Simulation summary

Task: estimate the PBEsol result for the (110) surface of ZrRuRhGa (F-43m) (8.8 Å film).
Answer: DOS near EF (about ±0.2 eV) 0.473 states/eV per atom